Calculated properties

Crystal & Space group & Functional & Calculated TASK lowest direct band gap minus fundamental band gap [eV] \\
\hline
SLAO (SrLaAlO4) & I4mm & TASK & 0.22 \\